Simulation summary

At the HSE06 (partly with r²SCAN force constants) + T-matrix and Boltzmann transport level, F at an interstitial site (F(i)) in alpha-Ga2O3 (BTE-RTA, T = 300 K, q = -1, n_def = 1e20 cm⁻³, carrier-phonon scattering not included) (remark: the same calculation in r2SCAN missed its lab check on dopants that give free carriers; the defect's scattering is probably a little low) shows a phonon frequency f_50 at 50% of the accumulated κph of 2.5 THz and a MFP at the 50% point of the phonon thermal conductivity accumulation function of 60 nm.
According to r²SCAN + T-matrix and Boltzmann transport, a substitutional Te dopant (Te(Ge)) in diamond-cubic Ge (Fd-3m) (q = +1, 1 unpaired spin, defect density 1e20 cm⁻³, RTA at 300 K without phonon-carrier scattering) (remark: this method missed its lab check on dopants that give free carriers; leaves out scattering by the defect's spin or reorientation; sensitive to a small gap between the defect's levels) has a phonon frequency f_50 at 50% of the accumulated κph of 1.1 THz and a MFP at the 50% point of the phonon thermal conductivity accumulation function of 680 nm.
According to PBEsol (partly with r²SCAN force constants) + T-matrix and Boltzmann transport, C replacing O (C(O)) in baddeleyite (ZrO2) (single-mode relaxation-time approximation at 300 K, 1×10²⁰ defects per cm³ of charge -2 on 3-coordinated O sites, excluding scattering by free carriers) (remark: the same calculation in r2SCAN missed its lab check on dopants that give free carriers; the defect's scattering is probably a little low; the host's anharmonic force constants fit less well than usual) has a phonon frequency f_50 at 50% of the accumulated κph of 2.7 THz and a MFP at the 50% point of the phonon thermal conductivity accumulation function of 25 nm.
At the PBEsol (partly with r²SCAN force constants) + T-matrix and Boltzmann transport level, vanadium replacing In in ZnInGaO4 (R3m) (relaxation time approximation at 300 K, ordered configuration, +1 charge state, spin moment 1 μB, defect density 1e20 cm⁻³, carrier scattering excluded) (remark: the same calculation in r2SCAN missed its lab check on dopants that give free carriers; the defect's scattering is probably a little low; leaves out scattering by the defect's spin or reorientation; the change in the bonds probably reaches beyond the atoms calculated; the real, disordered material conducts heat much less well; sensitive to a small gap between the defect's levels) shows a phonon frequency f_50 at 50% of the accumulated κph of 1.4 THz and a MFP at the 50% point of the phonon thermal conductivity accumulation function of 210 nm.
According to HSE06 (partly with r²SCAN force constants) + T-matrix and Boltzmann transport, Ti on B's site in cubic BAs (F-43m) (charge -1, 2 unpaired electrons, Ti relaxed off the site, like an interstitial beside a vacancy, no free-carrier scattering, 1e20 defects/cm³, 300 K, relaxation-time approximation) (remark: the same calculation in r2SCAN missed its lab check on dopants that give free carriers; leaves out scattering by the defect's spin or reorientation; from a small supercell, whose images affect the defect strongly) has a phonon frequency f_50 at 50% of the accumulated κph of 1.2 THz and a MFP at the 50% point of the phonon thermal conductivity accumulation function of 2800 nm.
At the PBEsol (partly with r²SCAN force constants) + T-matrix and Boltzmann transport level, Ba replacing C (Ba(C)) in 4H-SiC (P6_3mc) (4H stacking, hexagonal C position, Q = +2, 2 unpaired electrons per defect, N_def = 1·10²⁰ cm⁻³, RTA solution at 300 K without free-carrier scattering) (remark: the same calculation in r2SCAN missed its lab check on dopants that give free carriers; the defect's scattering is probably a little low; leaves out scattering by the defect's spin or reorientation; from a small supercell, whose images affect the defect strongly; sensitive to a small gap between the defect's levels) shows a phonon frequency f_50 at 50% of the accumulated κph of 4.7 THz and a MFP at the 50% point of the phonon thermal conductivity accumulation function of 180 nm.
At the PBEsol (partly with r²SCAN force constants) + T-matrix and Boltzmann transport level, Sn replacing Zn (Sn(Zn)) in cubic ZnTe (uncharged, Sn shifted off its lattice site, akin to an interstitial next to a vacancy, 1E20 defects per cm³, temperature 300 K, relaxation-time approx.) (remark: the same calculation in r2SCAN missed its lab check) shows a phonon frequency f_50 at 50% of the accumulated κph of 0.79 THz and a MFP at the 50% point of the phonon thermal conductivity accumulation function of 280 nm.
According to r²SCAN + T-matrix and Boltzmann transport, Cr at an interstitial site (Cr(i)) in zinc-blende Ge0.5Si0.5 (F-43m) (300 K, relaxation time approx., ordered approximant, 1e20 defects/cc, each with charge +1 and 5 unpaired e⁻, excl. free-carrier scattering) (remark: this method missed its lab check on dopants that give free carriers; leaves out scattering by the defect's spin or reorientation; the real, disordered material conducts heat much less well) has a phonon frequency f_50 at 50% of the accumulated κph of 1.6 THz and a MFP at the 50% point of the phonon thermal conductivity accumulation function of 780 nm.
According to HSE06 (partly with r²SCAN force constants) + T-matrix and Boltzmann transport, N replacing O (N(O)) in monoclinic HfO2 (threefold O site, charge +4, 1 unpaired electron, N relaxed off the site, like an interstitial beside a vacancy, no free-carrier scattering, 1e20 defects/cm³, 300 K, relaxation-time approximation) (remark: the same calculation in r2SCAN missed its lab check on dopants that give free carriers; the defect's scattering is probably a little low; leaves out scattering by the defect's spin or reorientation; the host's anharmonic force constants fit less well than usual) has a phonon frequency f_50 at 50% of the accumulated κph of 2.0 THz and a MFP at the 50% point of the phonon thermal conductivity accumulation function of 38 nm.
According to r²SCAN + T-matrix and Boltzmann transport, Ni at an interstitial site (Ni(i)) in alpha-Al2O3 (neutral defects, 1 × 10²⁰ cm⁻³, 300 K, RTA) (remark: this method missed its lab check) has a phonon frequency f_50 at 50% of the accumulated κph of 5.2 THz and a MFP at the 50% point of the phonon thermal conductivity accumulation function of 31 nm.